DFT results

## In4NP3 (space group R3m), +3% biaxial strain in the (0001) plane
DFT (r2SCAN) results
energy difference ΔE with respect to the unstrained lattice: 18.23 meV atom⁻¹
average in-plane stress (tensile positive): 4.058 GPa